Computed values

[r²SCAN+rVV10] Na4CdO3 (P-1, triclinic), (1-10) facet: γ_surf = 0.56 J/m²
[r²SCAN+rVV10] La4AsO2 (Pnma, orthorhombic): ρ = 7.00 g/cm³, ΔE vs. competing phases = 117 meV per atom, cohesive energy (E_coh) = 5.86 eV per atom, total DOS at the Fermi energy = 0.40 per eV per atom
[r²SCAN+rVV10] InSbSiSe5 (P-1, triclinic): ΔE_f = -0.48 eV per atom
[PBEsol+DMFT at 600 K with a fixed double counting] VCo3Pd2 (P-62m, hexagonal), double counting: fixed, bands: pbesol, kelvin: 600: relative DMFT spectral weight of the magnetic ions at the poorer gap edge (taken as 0 for no gap or a gap set by a wide band) = 0.00 %